DFT results

At the rev-vdW-DF2//r2SCAN+rVV10 level, tetrakis(dimethylamido)hafnium adsorbed on a full inhibitor layer of benzenethiol (bound by PhSH → C6H5* + S* + ½ H2; 2.0 per nm²), less one molecule per cell, on clean W(110) (A = 1.48 nm² per cell) (remark: not checked against measurements) shows an adsorption energy for molecular (undissociated) adsorption, negative if favorable of -1.33 eV.
According to optB88-vdW//r2SCAN+rVV10, bis(ethylcyclopentadienyl)ruthenium adsorbed on a full inhibitor layer of hexamethyldisilazane (bound by SiMe3(NHSiMe3) + H* → SiC3H9* + SiC3H11N; 2.8 per nm²), less one molecule per cell, on amorphous SiO₂ surface bearing 4.1 OH groups per nm² (A = 1.45 nm² per cell) (remark: not checked against measurements; one patch of a glass that a learned potential made; the slab has a lower form) has an adsorption energy for molecular (undissociated) adsorption, negative if favorable of -1.00 eV.
According to optB88-vdW//r2SCAN+rVV10, HfCl4 adsorbed on a full inhibitor layer of thiophene (bound by thiophene → C4H4S*; 2.5 per nm²) on clean Ru(0001) (A = 1.57 nm² per cell) (remark: not checked against measurements) has an adsorption energy for molecular (undissociated) adsorption, negative if favorable of -0.96 eV.
At the HSE06-D3(BJ)//r2SCAN+rVV10 level, tricarbonyl(2,3-dimethylbutadiene)ruthenium adsorbed on a full inhibitor layer of acetic acid (bound by AcOH + NH2* → C2H3O2* + NH3; 4.3 per nm²) on amorphous Si₃N₄ with 4.3×10¹⁴ cm⁻² NH₂ and 4.3×10¹⁴ cm⁻² NH (A = 1.16 nm² per cell) (remark: not checked against measurements; one patch of a glass that a learned potential made; the slab has a lower form) shows an adsorption energy for molecular (undissociated) adsorption, negative if favorable of -0.71 eV.
According to r2SCAN+rVV10, MoCl5 adsorbed on a full inhibitor layer of (dimethylamino)trimethylsilane (bound by SiMe3(NMe2) + H* → SiC3H9* + C2H7N; 2.7 per nm²), less one molecule per cell, on amorphous Al₂O₃ surface bearing 7.2 OH groups per nm² (A = 1.11 nm² per cell) (remark: not checked against measurements; one patch of a glass that a learned potential made; the slab has a lower form) has an adsorption energy for molecular (undissociated) adsorption, negative if favorable of -1.44 eV.
According to rev-vdW-DF2//r2SCAN+rVV10, butyltrihydroxysilane adsorbed on bare TiN(100) (1.16 nm² cell) (remark: not checked against measurements) has an adsorption energy for molecular (undissociated) adsorption, negative if favorable of -1.76 eV.
According to rev-vdW-DF2//r2SCAN+rVV10, tetrakis(dimethylamido)hafnium adsorbed on a full inhibitor layer of hexafluoroacetylacetone (enol) (bound by Hhfac → C5HO2F6* + ½ H2; 2.7 per nm²) on clean Cu(111) (A = 1.48 nm² per cell) (remark: not checked against measurements) has an adsorption energy for molecular (undissociated) adsorption, negative if favorable of -0.50 eV.
At the rev-vdW-DF2//r2SCAN+rVV10 level, MoOF4 adsorbed on clean Pt(111) (A = 1.07 nm² per cell) (remark: this method missed its lab check on desorption; its electronic state is in doubt) shows an adsorption energy for molecular (undissociated) adsorption, negative if favorable of -0.38 eV.
At the HSE06-D3(BJ)//r2SCAN+rVV10 level, H2 adsorbed on a full inhibitor layer of aniline (bound by aniline + OH* → C6H6N* + H2O; 4.2 per nm²) on amorphous HfO₂ surface bearing 6.7 OH groups per nm² (A = 1.19 nm² per cell) (remark: r2SCAN+rVV10 missed its lab check on layers' densities and losses; one patch of a glass that a learned potential made) shows an adsorption energy for molecular (undissociated) adsorption, negative if favorable of -0.08 eV.
According to ωB97M-V//r2SCAN+rVV10, H2 adsorbed on Si(100)-(2×1), with one H on each dimer atom, carrying the product of Mo(CO)6 → Mo(CO)5* + CO (A = 1.18 nm² per cell) (remark: not checked against measurements) has an adsorption energy for molecular (undissociated) adsorption, negative if favorable of -0.10 eV.
According to HSE06-D3(BJ)//r2SCAN+rVV10, tetrakis(dimethylamido)hafnium adsorbed on (3 NH₂ + 1 NH₃) per 4 top Al atoms on AlN(0001) (A = 1.00 nm² per cell) (remark: not checked against measurements; the polar slab has an unscreened field) has an adsorption energy for molecular (undissociated) adsorption, negative if favorable of -0.80 eV.
According to r2SCAN+rVV10, H2O adsorbed on a full inhibitor layer of acetylacetone (enol) (bound by Hacac + OH* → C5H7O2* + H2O; 3.0 per nm²) on hydroxylated m-ZrO₂(1̄11), bridging OH coverage 4.5 nm⁻² (A = 1.33 nm² per cell) (remark: this method missed its lab check on layers' densities and losses) has an adsorption energy for molecular (undissociated) adsorption, negative if favorable of -0.88 eV.